Calculated properties

With r2SCAN with spin–orbit coupling, we obtain for Bi2SiO5 (C2/c) a valence spin splitting of 0.00 meV, a valence spin splitting coefficient α of 0.00 eV Å, a conduction spin splitting of 0.00 meV and a conduction spin splitting coefficient α of 0.00 eV Å.
Calculations on MgPt<sub>3</sub>Sn<sub>5</sub> intermetallic (C2/c, monoclinic) with r2SCAN meta-GGA yield a states at the Fermi level of 0.33 per eV per atom.
Calculations on copper(II) phosphate (Cu<sub>3</sub>(PO<sub>4</sub>)<sub>2</sub>) (P-1, triclinic) with HSE06 hybrid DFT yield a calculated least direct gap of 3.80 eV.
Calculations on Ta<sub>5</sub>Nb<sub>2</sub>Mn intermetallic (Pbam, orthorhombic) with r2SCAN meta-GGA yield a states at Fermi level with spin-orbit coupling of 1.06 per eV per atom and a cohesive energy with spin-orbit coupling of 6.66 eV/atom.
With r2SCAN meta-GGA, we obtain for V3AuN (Cmmm) a mean Bader basin volume (V) of 10.3 Å³, a mean Bader basin volume (Au) of 23.0 Å³ and a mean Bader basin volume (N) of 9.7 Å³.
Calculations on HoMoO4Br (P-1) with r2SCAN meta-GGA yield a bulk modulus of 52 GPa.
With r2SCAN meta-GGA, we obtain for V<sub>3</sub>Ni<sub>2</sub>Rh<sub>3</sub> intermetallic (Immm, orthorhombic) a net magnetic moment of 0.0 μB/atom.
With r2SCAN meta-GGA, we obtain for CaTl<sub>3</sub> intermetallic (Pm-3m, cubic) a unscreened plasma energy of free electrons of 7.33 eV, a lowest plasmon of 10.43 eV, a plasmonic quality −ε1/ε2 at 633 nm of 3.1, a sunlight absorbed by an opaque piece of 14 %, a daylight through a 10 nm film of 35 % and a mean interband ε2 from 800 to 2500 nm of 45.
Calculations on BaP<sub>2</sub>TeO<sub>8</sub> (C2/m, monoclinic) with r2SCAN meta-GGA yield an electron density of states mass of 3.3 m_e, an effective density of conduction states at 300 K of 1.5e+20 per cm³, a distance to the next conduction band of 0.94 eV, a hole mass of 2.9 m_e, a hole density of states mass of 7.5 m_e and an effective density of valence states at 300 K of 5.1e+20 per cm³.
With r2SCAN meta-GGA, we obtain for LaRh2Pt3 (Cmmm) a nearest neighbours (Rh–Pt) of 2.66 Å and a nearest neighbours (La–Pt) of 3.10 Å.
With r2SCAN meta-GGA, we obtain for Sr<sub>2</sub>CaAu<sub>4</sub>Ga<sub>3</sub> intermetallic (P-4m2, tetragonal) a states at the Fermi level of 0.48 per eV per atom.
With r2SCAN meta-GGA, we obtain for Zr5MoRu4 (P4/mmm) a reflectance (450 nm) of 50 %, a reflectance (550 nm) of 52 %, a reflectance (633 nm) of 57 % and a reflectance (650 nm) of 57 %.
Calculations on PtAu<sub>2</sub>Sn<sub>2</sub>Bi<sub>2</sub> intermetallic (C2/m, monoclinic) with r2SCAN meta-GGA yield a nearest neighbours (Pt–Sn) of 2.71 Å, a nearest neighbours (Pt–Bi) of 2.77 Å and a nearest neighbours (Au–Sn) of 2.84 Å.
Calculations on Fe<sub>2</sub>Ni<sub>3</sub>Pt<sub>3</sub> intermetallic (Pmmm, orthorhombic) with r2SCAN meta-GGA yield a volume of 13 Å³/atom.
With r2SCAN meta-GGA, we obtain for the lithium plutonium gold antimonide Li<sub>2</sub>PuAu<sub>2</sub>Sb<sub>2</sub> (R-3m, rhombohedral) a nearest neighbours (Au–Sb) of 2.76 Å, a nearest neighbours (Li–Au) of 2.76 Å and a nearest neighbours (Pu–Sb) of 3.19 Å.
With r2SCAN meta-GGA, we obtain for PtCuZn<sub>3</sub>Sn<sub>2</sub> intermetallic (P6<sub>3</sub>/mmc, hexagonal) a nearest neighbours (Zn–Zn) of 2.44 Å, a nearest neighbours (Cu–Zn) of 2.48 Å, a nearest neighbours (Pt–Zn) of 2.63 Å and a nearest neighbours (Cu–Sn) of 2.71 Å.
Calculations on Y<sub>2</sub>AtBr<sub>2</sub> (C2/m, monoclinic) with r2SCAN+rVV10 yield a formation energy of -1.5 eV/atom.
Calculations on the barium strontium ruthenium oxide Ba<sub>2</sub>SrRuO<sub>6</sub> (Fm-3m, cubic) with r2SCAN meta-GGA yield a calculated whole band gap of the insulating spin of 1.24 eV.
With r2SCAN meta-GGA, we obtain for LaPdZn3 (Cmcm) a field gradient Vzz (La) of 5.21 ×10²¹ V/m², a field gradient's asymmetry (La) of 0.51, a quadrupole coupling size (La) of 26.0 MHz, a highest NQR line (La) of 5.41 MHz, a field gradient Vzz (Pd) of 13.4 ×10²¹ V/m² and a field gradient's asymmetry (Pd) of 0.30.
Calculations on the cesium rubidium potassium iodide Cs<sub>2</sub>RbKI<sub>4</sub> (P2/m, monoclinic) with r2SCAN shifted to the HSE06 gap with spin–orbit coupling yield an onset of direct absorption at 1 per μm of 4.67 eV, a calculated onset above band gap of 0.05 eV, an onset of direct absorption at 10 per μm of 5.33 eV, a direct absorption at 589 nm of 0.00 per μm and an efficiency of an ideal solar cell 0.5 μm thick by direct absorption of 0.0 %.
Calculations on La<sub>2</sub>Ga<sub>2</sub>Sn intermetallic (P4/mbm, tetragonal) with r2SCAN meta-GGA yield a quadrupole coupling size (Ga) of 37.1 MHz, a highest NQR line (Ga) of 19.9 MHz, a field gradient Vzz (Sn) of -15.3 ×10²¹ V/m² and a field gradient's asymmetry (Sn) of 0.00.
With r2SCAN meta-GGA, we obtain for silica (SiO<sub>2</sub>) (Cmc2<sub>1</sub>, orthorhombic) a mean Bader charge (Si) of 3.37 e and a mean Bader charge (O) of -1.68 e.
Calculations on C20H24F6N6O2Si (P-1) with r2SCAN+rVV10 yield an elastic constant (C24) of 2.0 GPa, an elastic constant (C25) of -1.6 GPa, an elastic constant (C26) of -1.8 GPa, an elastic constant (C34) of 1.3 GPa, an elastic constant (C35) of 4.3 GPa and an elastic constant (C36) of 1.0 GPa.
Calculations on SrY<sub>2</sub>In<sub>2</sub> intermetallic (P4/mbm, tetragonal) with r2SCAN meta-GGA yield an electrons per atom (filled shells, Y 4d) of 2.1, a band centre from the Fermi level (filled shells, Y 4d) of -1.63 eV, an electrons per atom (filled shells, In 5s) of 1.3, a band centre from the Fermi level (filled shells, In 5s) of -5.61 eV, an electrons per atom (filled shells, In 5p) of 2.6 and a band centre from the Fermi level (filled shells, In 5p) of -1.73 eV.